When Cs2PbHfSe4 [P2/m] is calculated with HSE, the theoretical smallest direct gap is 1.397 eV.

When NiN4H6O4 [C2/m] is calculated with r2SCAN+rVV10 (remark: doubtful), the hole mass (harmonic mean over directions) is 6.536 m_e.